ZrNi2Si2 [I4/mmm], Sn substituting for Si, 1 in 10 / PET-OMat-S (machine-learned potential) / substitutional energy: 1.91 eV
Sn4ZnRh2 [R-3m, No. 166], Ag-on-Zn substitution, 1 in 4 / PET-OMat-S (machine-learned potential) / substitutional energy: 0.31 eV
W2C [Pbcn], Cr substituting for W, 1 in 16 / r2SCAN+rVV10 / substitutional energy: 0.25 eV
Zr3HfO [R-3m, No. 166], Cl-on-O substitution, 1 in 7 / r2SCAN+D3(BJ) / substitutional energy: 4.39 eV
IrRhNiAl3 [P3m1], Zn substituting for Al (next to 3 Ir, 2 Ni and 3 Rh), 1 in 18 / r2SCAN+SOC (remark: doubtful: it includes the strain energy of another functional's geometry) / substitutional energy: 1.03 eV
Rb2TeO2F4 [I4/m, No. 87], Ba-on-Rb substitution, 1 in 8 / HSE06 (remark: doubtful: it includes the strain energy of another functional's geometry) / substitutional energy: -0.92 eV
chalcopyrite AlCuTe2, Sn-on-Te substitution, 1 in 16 / PBEsol / substitutional energy: 1.89 eV
Rh6LaSe8 [R-3, No. 148], P-on-Se substitution (3-fold site), 1 in 16 / HSE06 (remark: doubtful: it includes the strain energy of another functional's geometry) / substitutional energy: 0.27 eV
Zn2Mg2CsAs3 [P-4m2, No. 115], Ba-on-Cs substitution, 1 in 4 / PBEsol+D3(BJ) (remark: doubtful: it includes the strain energy of another functional's geometry) / substitutional energy: -0.48 eV
Sc4AsS4 [I4/m, No. 87], Ga-on-As substitution, 1 in 4 / PBEsol / substitutional energy: 2.10 eV
Mg2Ge2PAs3 [C2, No. 5], Si-on-Ge substitution, 1 in 8 / HSE06 (remark: doubtful: it includes the strain energy of another functional's geometry) / substitutional energy: -0.27 eV
Zn2HgMgTe4 [I-4, No. 82], Li-on-Zn substitution (site 1 of 2), 1 in 8 / r2SCAN (remark: doubtful) / substitutional energy: -0.05 eV
4Hb-TaS2 [P63/mmc], Sn substituting for Ta (site 2 of 2), 1 in 12 / optB88-vdW / substitutional energy: 4.69 eV
Au2PdMg8 [Immm, No. 71], In-on-Mg substitution (next to 2 Au, 8 Mg and 2 Pd), 1 in 32 / r2SCAN / substitutional energy: 0.05 eV
Bi2MgF12 [P-1, No. 2], Cl-on-F substitution (site 4 of 6), 1 in 24 / PBEsol+D3 (remark: doubtful: it includes the strain energy of another functional's geometry) / substitutional energy: 2.15 eV
inverse Heusler CoFe2Ge, Al-on-Co substitution, 1 in 8 / PET-OMat-S (machine-learned potential) / substitutional energy: 0.75 eV